Na5IrO6 (sodium iridium oxide) in C2/m was studied in r²SCAN, where its N(E_F) with SOC equals 0.30 per eV per atom.
Within r2SCAN+rVV10, Y3IrTe2 (yttrium iridium telluride) in Immm is found to have a N(E_F) with SOC of 0.55 per eV per atom.